First-principles data

crystal & space group & system & functional & remark & surface energy γ [J/m²] \\
\hline
YNiCu & Pmma & (110)-oriented surface, 9.4 Å film & r²SCAN & - & 1.38 \\
KZnSb & P$\bar{6}$m2 & (11$\bar{2}$0)-oriented surface, 6.7 Å film & DFT-LDA & - & 0.58 \\
TiVO$_4$ & Pmma & (110)-oriented surface, 6.6 Å film & HSE & doubtful: it includes the strain energy of another functional's geometry & 1.04 \\
RbZnP & P$\bar{6}$m2 & (11$\bar{2}$0)-oriented surface, 8.1 Å film & MACE-MPA-0 (machine-learned potential) & - & 0.42 \\